the gas-phase protolysis BCl(OH)2 + H2O → B(OH)3 + HCl by ωB97X-D3(BJ) → activation entropy at 298 K and 1 bar (from separated reactants, singlet path) -144.0 J/(mol K), zero-point contribution to the activation enthalpy (from separated reactants, singlet path) 3.0 kJ/mol
Ga-Zn-O in the amorphous phase (Ga:Zn at. ratio 2:1), O atom (bonded to 2 Ga and 1 Zn; 3.09 Å from the defect) at an O vacancy holding two H (charge +2; as one H on metal and a hydroxyl; the missing O was bonded to 2 Ga and 1 Zn; nearest metals Ga at 1.7 Å, Zn at 2.0 Å, Ga at 2.5 Å, Zn at 2.9 Å and Ga at 3.1 Å) by r2SCAN (remark: such values missed their lab check; a learned potential made the glass; includes a lasting rearrangement of the glass) → quadrupole coupling C_Q of ¹⁷O 5.43 MHz, field-gradient asymmetry η 0.59
a-In–Ga–Zn–O with cation ratio In:Ga:Zn = 10:1:1, In atom (bonded to 5 O; 2.93 Å from the defect) at interstitial H (charge -1; as a hydroxyl; nearest metals Ga at 2.5 Å, In at 2.7 Å, In at 2.9 Å, In at 2.9 Å and In at 2.9 Å) by HSE06 on r2SCAN geometries (remark: such values missed their lab check, which had only other elements; a learned potential made the glass; metals trap two of the electrons, and in HSE06 such forms are almost never as stable as charge +1) → quadrupole coupling C_Q of ¹¹⁵In 338 MHz
rutile GeO2 [P4_2/mnm], Pt_Ge center, charge +1, spin 1/2, about D2h symmetry, nucleus: O with 2 Ge at 1.88 to 1.93 Å and 1 Pt at 1.95 Å, 1.95 Å from the atom with the most spin, mean of 4 alike by HSE06 → net p spin on the atom (in its PAW sphere) 0.043 electrons
parallel-plate capacitor of wurtzite-type Zn0.67Mg0.33O(0001) with both Mo(110) plates grounded, 8 cation planes thick, ordered alloy with zigzag chains of the rarer cation, bcc Mo strained to fit the film, single domain, at the interface that the polarization points toward by r2SCAN+rVV10 (remark: not checked against measurements; the electrode is strained by up to 5.3%; an interface reacted; the film reconstructed here) → distance from the film's outermost cations to the electrode's first plane 2.56 Å, buckling of the electrode's first plane 0.28 Å, Bader charge of the nearer half of the electrode 0.21 e/nm², mean Bader charge of the film's outermost O -1.39 e, greatest height of the film's O beyond its outermost cations 1.33 Å
Ga-doped monoclinic Hf0.25Zr0.75O2 (P21/c) with Ga on 12.5% of cation sites and charge-compensating vacancies on 3.12% of O sites, stress-free, one quasi-random Zr21Hf7Ga4O62 cell by r2SCAN+rVV10 (remark: not checked against measurements) → shortest edge of the pseudocubic cell 5.108 Å, middle edge of the pseudocubic cell 5.158 Å, longest edge of the pseudocubic cell 5.299 Å
transition state of the gas-phase protolysis Ru(C2H5)Cp(CO)2 + H2O2 → Ru(OOH)Cp(CO)2 + C2H6, singlet path, step 2 of 2 by ωB97X-D3(BJ) → H-C distance (bond that the reaction forms) 1.10 Å, H-C Mayer bond order (bond that the reaction forms) 0.98
Al adatom on Mg(0001) by transition-state theory on RPBE with r2SCAN+rVV10's prefactor (remark: the same calculation in r2SCAN+rVV10 missed its lab check on barriers; the prefactor is assumed, and may be tenfold off) → rate per path of exchange with a surface atom (25 °C) 36000 s⁻¹, rate per path of exchange with a surface atom (100 °C) 1.3e+06 s⁻¹, rate per path of exchange with a surface atom (250 °C) 8.3e+07 s⁻¹, rate per path of exchange with a surface atom (400 °C) 8.2e+08 s⁻¹
a-In–Ga–Zn–O with cation ratio In:Ga:Zn = 1:1:4, O atom (bonded to 1 In and 3 Zn; 2.96 Å from the defect) at interstitial H (charge -1; as H on metal; nearest metals Zn at 1.7 Å, In at 2.0 Å, Zn at 2.8 Å, In at 3.3 Å and Zn at 3.4 Å) by LAK on r2SCAN geometries (remark: such values missed their lab check; a learned potential made the glass; usually not the lowest form at this charge) → quadrupole coupling C_Q of ¹⁷O -2.98 MHz
clean, distorted cubic TaN(100) surface, surface Ta atom (bonded to H and 4 N, and to Si of the adsorbate; 0.5 Å below the adsorbate-free surface's top heavy atom; one of 2 alike) beside reacted SiH3 (split into SiH (on N and Ta) and 2 × H (on Ta)), coverage 0.65 per nm² by r2SCAN ΔSCF on r2SCAN+rVV10 geometries (remark: its lab check passed, but had no case like this; the thin slab distorts; the surface is metastable, as it has a lower form; the slab is probably too thin, so it may be 0.4 eV off; its calibration, in a metal, may not carry over; other products may be lower) → core-level Ta 4f7/2 binding energy (from the Fermi level, calibrated to one measured line) 23.09 eV
interstitial H atom near the interface of a HfO2 layer on Ge(001), 0.2 Å into the amorphous HfO2 from interface 1, the upper (001) face of Ge against HfO2, bonded to 1 O at charge +1, bonded to 1 O at charge -1, Fermi level at the VBM of Ge, against H2 molecules by HISS (remark: one site in one model; includes a wider rearrangement of the stack; not converged with the cell's size; not checked against measurements) → formation energy (charge +1) -1.46 eV
bare (11-20) face of 4H-SiC, O atom (in CH3O; bonded to C, and to Si of the surface) of reacted MeOH (split into CH3O (on Si) and H (on C)), coverage 0.93 per nm² by HSE06 ΔSCF on r2SCAN+rVV10 geometries (remark: not checked against measurements; other products may be lower) → core-level O 1s binding-energy shift (relative to O bonded to H and C in gaseous MeOH) -2.53 eV